DFT results

MACE-MPA-0 (machine-learned potential) run on ZrTiSi4 in Amm2, #38, (100) biaxial strain, ε = -1.2% finished: energy relative to the unstrained cell = 3.574 meV/atom, mean in-plane stress, positive in tension = -3.143 GPa
PBE run on BaSrZr2O6 in P4/mmm, #123, P4/mmm ordering, 33% unlike pairs (remark: doubtful: the cells may differ in a second way, such as a distortion that only some of them made, so their differences needn't come from the stated change) finished: volume = 14.9 Å³/atom
PBE+D3 run on AgInTe2 in R3m, #160 finished: computed band gap = 0.00 eV [experiment: AgInTe2 (chalcopyrite, I-42d): band gap = 0.96 eV]
PBEsol run on Ga2AlP3 in I-4m2, -1.5% biaxial strain in the (001) plane finished: lowest optical phonon at the zone centre (negative if imaginary) = 90.44 cm⁻¹
LDA+U run on sulvanite-type Cu3TaSe4, under uniaxial strain of +1.6% in the [111] direction finished: electron effective mass = 0.97 m_e
GLLB-SC run on Y2SiGeO7 in Cm, -3% uniaxial strain along [010], other dimensions held finished: electron effective mass = 0.54 m_e
WC run on HfTi2VO8 in P2, #3, (010) biaxial strain, ε = +1.6% finished: magnetic moment = 0.08 μB/atom
LDA run on Al4Se3Te3 in P2/m, #10, (001) biaxial strain, ε = +1% finished: density of states within about 0.2 eV of the Fermi level = 0.200 states/eV per atom